Computed values

We ran r²SCAN on tetragonal Be₂CuScTe₄ [I4̄2m] and found that its Debye temperature (elastic) is 220.6 K.
We ran rev-vdW-DF2 on Pt4In3Tl [Fmmm] (remark: doubtful: it includes the strain energy of another functional's geometry) and found that its formation energy from the elements is -0.2 eV atom⁻¹.
When C6H6N2OSe2 [P21] is calculated with r2SCAN+D3(BJ), the calculated bandgap energy is 1.3 eV.
When trigonal CrO₈RbSe₂ [P3̄] is calculated with HSE06 (remark: doubtful), the electron effective mass is 3.65 m0.